- gaseous BCl(OH)2, name: chlorodihydroxyborane: binary-encounter-Bethe (BEB) theory on Hartree-Fock orbitals with an ωB97M-V threshold (remark: not checked against measurements) total electron-impact ionization cross section at 15 eV 0.479 Å², total electron-impact ionization cross section at 20 eV 1.91 Å², total electron-impact ionization cross section at 30 eV 4.41 Å², total electron-impact ionization cross section at 50 eV 6.80 Å², total electron-impact ionization cross section at 70 eV 7.54 Å², total electron-impact ionization cross section at 100 eV 7.61 Å²
- gaseous CH2FCN, name: fluoroacetonitrile: binary-encounter-Bethe (BEB) theory on Hartree-Fock orbitals with an ωB97M-V threshold (remark: not checked against measurements; its ionization threshold is unsure) total electron-impact ionization cross section at 15 eV 0.239 Å², total electron-impact ionization cross section at 20 eV 1.14 Å², total electron-impact ionization cross section at 30 eV 3.05 Å², total electron-impact ionization cross section at 50 eV 5.05 Å², total electron-impact ionization cross section at 70 eV 5.77 Å², total electron-impact ionization cross section at 100 eV 5.97 Å²
- gaseous BrF3, name: bromine trifluoride: binary-encounter-Bethe (BEB) theory on Hartree-Fock orbitals with an ωB97M-V threshold (remark: not checked against measurements) total electron-impact ionization cross section at 15 eV 0.178 Å², total electron-impact ionization cross section at 20 eV 0.791 Å², total electron-impact ionization cross section at 30 eV 2.60 Å², total electron-impact ionization cross section at 50 eV 4.69 Å², total electron-impact ionization cross section at 70 eV 5.59 Å², total electron-impact ionization cross section at 100 eV 6.00 Å²
- gaseous B(CF3)3, name: tris(trifluoromethyl)borane: binary-encounter-Bethe (BEB) theory on Hartree-Fock orbitals with an ωB97M-V threshold (remark: not checked against measurements; its ionization threshold is unsure) total electron-impact ionization cross section at 15 eV 0.130 Å², total electron-impact ionization cross section at 20 eV 0.739 Å², total electron-impact ionization cross section at 30 eV 4.32 Å², total electron-impact ionization cross section at 50 eV 9.34 Å², total electron-impact ionization cross section at 70 eV 11.8 Å², total electron-impact ionization cross section at 100 eV 13.1 Å²
- gaseous ZrF4(CO), name: carbonyltetrafluorozirconium: binary-encounter-Bethe (BEB) theory on Hartree-Fock orbitals with an ωB97M-V threshold (remark: not checked against measurements; its ionization threshold is unsure; Hartree-Fock's electronic state may differ from DFT's) total electron-impact ionization cross section at 15 eV 0.0305 Å², total electron-impact ionization cross section at 20 eV 0.741 Å², total electron-impact ionization cross section at 30 eV 3.59 Å², total electron-impact ionization cross section at 50 eV 6.81 Å², total electron-impact ionization cross section at 70 eV 8.34 Å², total electron-impact ionization cross section at 100 eV 9.14 Å²
- gaseous TeF4, name: tellurium tetrafluoride: binary-encounter-Bethe (BEB) theory on Hartree-Fock orbitals with an ωB97M-V threshold (remark: not checked against measurements) total electron-impact ionization cross section at 15 eV 0.125 Å², total electron-impact ionization cross section at 20 eV 0.664 Å², total electron-impact ionization cross section at 30 eV 2.81 Å², total electron-impact ionization cross section at 50 eV 5.29 Å², total electron-impact ionization cross section at 70 eV 6.39 Å², total electron-impact ionization cross section at 100 eV 6.92 Å²
- gaseous GaF(OH)2, name: fluorodihydroxogallium: binary-encounter-Bethe (BEB) theory on Hartree-Fock orbitals with an ωB97M-V threshold (remark: not checked against measurements) total electron-impact ionization cross section at 15 eV 0.213 Å², total electron-impact ionization cross section at 20 eV 1.25 Å², total electron-impact ionization cross section at 30 eV 3.32 Å², total electron-impact ionization cross section at 50 eV 5.53 Å², total electron-impact ionization cross section at 70 eV 6.45 Å², total electron-impact ionization cross section at 100 eV 6.83 Å²
- gaseous WHF5, name: pentafluorohydridotungsten: binary-encounter-Bethe (BEB) theory on Hartree-Fock orbitals with an ωB97M-V threshold (remark: not checked against measurements; Hartree-Fock's electronic state may differ from DFT's) total electron-impact ionization cross section at 15 eV 0.110 Å², total electron-impact ionization cross section at 20 eV 0.591 Å², total electron-impact ionization cross section at 30 eV 3.08 Å², total electron-impact ionization cross section at 50 eV 6.02 Å², total electron-impact ionization cross section at 70 eV 7.39 Å², total electron-impact ionization cross section at 100 eV 8.15 Å²
- gaseous SO2Cl2, name: sulfuryl chloride: binary-encounter-Bethe (BEB) theory on Hartree-Fock orbitals with an ωB97M-V threshold (remark: not checked against measurements) total electron-impact ionization cross section at 15 eV 0.520 Å², total electron-impact ionization cross section at 20 eV 2.42 Å², total electron-impact ionization cross section at 30 eV 5.79 Å², total electron-impact ionization cross section at 50 eV 9.03 Å², total electron-impact ionization cross section at 70 eV 10.1 Å², total electron-impact ionization cross section at 100 eV 10.1 Å²
- gaseous BHFCl, name: chlorofluoroborane: binary-encounter-Bethe (BEB) theory on Hartree-Fock orbitals with an ωB97M-V threshold (remark: not checked against measurements) total electron-impact ionization cross section at 15 eV 0.378 Å², total electron-impact ionization cross section at 20 eV 1.46 Å², total electron-impact ionization cross section at 30 eV 3.38 Å², total electron-impact ionization cross section at 50 eV 5.15 Å², total electron-impact ionization cross section at 70 eV 5.66 Å², total electron-impact ionization cross section at 100 eV 5.66 Å²